{"formula": "CaLaAl", "sg": "P63/mmc", "xc": "DFT (r2SCAN)", "absorption cross section per particle volume (C_abs/V) for a small sphere immersed in water, 400 to 700 nm [μm²/μm³]": 21, "absorption cross section per particle volume (C_abs/V) for a small sphere immersed in water, 700 to 1350 nm [μm²/μm³]": 4.4}
{"formula": "La3YIn2", "sg": "Pmc21", "xc": "DFT (r2SCAN)", "absorption cross section per particle volume (C_abs/V) for a small sphere immersed in water, 400 to 700 nm [μm²/μm³]": 18, "absorption cross section per particle volume (C_abs/V) for a small sphere immersed in water, 700 to 1350 nm [μm²/μm³]": 4.5}
{"formula": "Pd6Ag2BAs", "sg": "R-3", "xc": "DFT (r2SCAN)", "absorption cross section per particle volume (C_abs/V) for a small sphere immersed in water, 400 to 700 nm [μm²/μm³]": 16, "absorption cross section per particle volume (C_abs/V) for a small sphere immersed in water, 700 to 1350 nm [μm²/μm³]": 5.2}
{"formula": "Ba4Pd3In", "sg": "Pmm2", "xc": "DFT (r2SCAN)", "absorption cross section per particle volume (C_abs/V) for a small sphere immersed in water, 400 to 700 nm [μm²/μm³]": 22, "absorption cross section per particle volume (C_abs/V) for a small sphere immersed in water, 700 to 1350 nm [μm²/μm³]": 8.4}
{"formula": "YRuPtSi2", "sg": "I-4m2", "xc": "DFT (r2SCAN)", "absorption cross section per particle volume (C_abs/V) for a small sphere immersed in water, 400 to 700 nm [μm²/μm³]": 19, "absorption cross section per particle volume (C_abs/V) for a small sphere immersed in water, 700 to 1350 nm [μm²/μm³]": 5.2}
{"formula": "Y4InSe3", "sg": "Cmmm", "xc": "r²SCAN+rVV10", "absorption cross section per particle volume (C_abs/V) for a small sphere immersed in water, 400 to 700 nm [μm²/μm³]": 25, "absorption cross section per particle volume (C_abs/V) for a small sphere immersed in water, 700 to 1350 nm [μm²/μm³]": 10}
{"formula": "BaPd2Sb", "sg": "Pmmn", "xc": "r²SCAN+rVV10", "absorption cross section per particle volume (C_abs/V) for a small sphere immersed in water, 400 to 700 nm [μm²/μm³]": 23, "absorption cross section per particle volume (C_abs/V) for a small sphere immersed in water, 700 to 1350 nm [μm²/μm³]": 8.4}
{"formula": "cubic perovskite CsAuCl3", "xc": "r²SCAN+rVV10", "absorption cross section per particle volume (C_abs/V) for a small sphere immersed in water, 400 to 700 nm [μm²/μm³]": 9.2, "absorption cross section per particle volume (C_abs/V) for a small sphere immersed in water, 700 to 1350 nm [μm²/μm³]": 47}
{"formula": "Ti4AuC3", "sg": "P63/mmc", "xc": "DFT (r2SCAN)", "absorption cross section per particle volume (C_abs/V) for a small sphere immersed in water, 400 to 700 nm [μm²/μm³]": 15, "absorption cross section per particle volume (C_abs/V) for a small sphere immersed in water, 700 to 1350 nm [μm²/μm³]": 5.1}
{"formula": "Sc2PdSe", "sg": "Cmcm", "xc": "DFT (r2SCAN)", "absorption cross section per particle volume (C_abs/V) for a small sphere immersed in water, 400 to 700 nm [μm²/μm³]": 18, "absorption cross section per particle volume (C_abs/V) for a small sphere immersed in water, 700 to 1350 nm [μm²/μm³]": 10}
{"formula": "HfZrFeIr", "sg": "F-43m", "xc": "DFT (r2SCAN)", "absorption cross section per particle volume (C_abs/V) for a small sphere immersed in water, 400 to 700 nm [μm²/μm³]": 13, "absorption cross section per particle volume (C_abs/V) for a small sphere immersed in water, 700 to 1350 nm [μm²/μm³]": 5.3}
{"formula": "FeCuSb2", "sg": "P-3m1", "xc": "DFT (r2SCAN)", "absorption cross section per particle volume (C_abs/V) for a small sphere immersed in water, 400 to 700 nm [μm²/μm³]": 14, "absorption cross section per particle volume (C_abs/V) for a small sphere immersed in water, 700 to 1350 nm [μm²/μm³]": 3.9}
{"formula": "BaMgIn", "sg": "C2/m", "xc": "DFT (r2SCAN)", "absorption cross section per particle volume (C_abs/V) for a small sphere immersed in water, 400 to 700 nm [μm²/μm³]": 18, "absorption cross section per particle volume (C_abs/V) for a small sphere immersed in water, 700 to 1350 nm [μm²/μm³]": 5.9}
{"formula": "Cu3Te4", "sg": "C2/m", "xc": "DFT (r2SCAN)", "absorption cross section per particle volume (C_abs/V) for a small sphere immersed in water, 400 to 700 nm [μm²/μm³]": 32, "absorption cross section per particle volume (C_abs/V) for a small sphere immersed in water, 700 to 1350 nm [μm²/μm³]": 2.6}
{"formula": "PdCu2Au", "sg": "P4/mmm", "xc": "DFT (r2SCAN)", "absorption cross section per particle volume (C_abs/V) for a small sphere immersed in water, 400 to 700 nm [μm²/μm³]": 21, "absorption cross section per particle volume (C_abs/V) for a small sphere immersed in water, 700 to 1350 nm [μm²/μm³]": 4.7}
{"formula": "Ni8P", "sg": "I4/mmm", "xc": "DFT (r2SCAN)", "absorption cross section per particle volume (C_abs/V) for a small sphere immersed in water, 400 to 700 nm [μm²/μm³]": 16, "absorption cross section per particle volume (C_abs/V) for a small sphere immersed in water, 700 to 1350 nm [μm²/μm³]": 3.4}
{"formula": "TiTe", "sg": "P63/mmc", "xc": "DFT (r2SCAN)", "absorption cross section per particle volume (C_abs/V) for a small sphere immersed in water, 400 to 700 nm [μm²/μm³]": 16, "absorption cross section per particle volume (C_abs/V) for a small sphere immersed in water, 700 to 1350 nm [μm²/μm³]": 8.7}
{"formula": "Sc4AsPS2", "sg": "P2/m", "xc": "DFT (r2SCAN)", "absorption cross section per particle volume (C_abs/V) for a small sphere immersed in water, 400 to 700 nm [μm²/μm³]": 13, "absorption cross section per particle volume (C_abs/V) for a small sphere immersed in water, 700 to 1350 nm [μm²/μm³]": 20}
{"formula": "Zr2Se3", "sg": "P-31c", "xc": "DFT (r2SCAN)", "absorption cross section per particle volume (C_abs/V) for a small sphere immersed in water, 400 to 700 nm [μm²/μm³]": 15, "absorption cross section per particle volume (C_abs/V) for a small sphere immersed in water, 700 to 1350 nm [μm²/μm³]": 11}
{"formula": "CaCuAuGa2", "sg": "I-4m2", "xc": "DFT (r2SCAN)", "absorption cross section per particle volume (C_abs/V) for a small sphere immersed in water, 400 to 700 nm [μm²/μm³]": 32, "absorption cross section per particle volume (C_abs/V) for a small sphere immersed in water, 700 to 1350 nm [μm²/μm³]": 4.4}
{"formula": "TlTe2O6", "sg": "Fd-3m", "xc": "DFT (r2SCAN)", "absorption cross section per particle volume (C_abs/V) for a small sphere immersed in water, 400 to 700 nm [μm²/μm³]": 5.5, "absorption cross section per particle volume (C_abs/V) for a small sphere immersed in water, 700 to 1350 nm [μm²/μm³]": 27}
{"formula": "Ca2RhPtP2", "sg": "Pmc21", "xc": "DFT (r2SCAN)", "absorption cross section per particle volume (C_abs/V) for a small sphere immersed in water, 400 to 700 nm [μm²/μm³]": 15, "absorption cross section per particle volume (C_abs/V) for a small sphere immersed in water, 700 to 1350 nm [μm²/μm³]": 3.5}
{"formula": "SrAuGe", "sg": "Pmmm", "xc": "DFT (r2SCAN)", "absorption cross section per particle volume (C_abs/V) for a small sphere immersed in water, 400 to 700 nm [μm²/μm³]": 20, "absorption cross section per particle volume (C_abs/V) for a small sphere immersed in water, 700 to 1350 nm [μm²/μm³]": 10}
{"formula": "LuPd2Si2", "sg": "I4/mmm", "xc": "DFT (r2SCAN)", "absorption cross section per particle volume (C_abs/V) for a small sphere immersed in water, 400 to 700 nm [μm²/μm³]": 26, "absorption cross section per particle volume (C_abs/V) for a small sphere immersed in water, 700 to 1350 nm [μm²/μm³]": 5.5}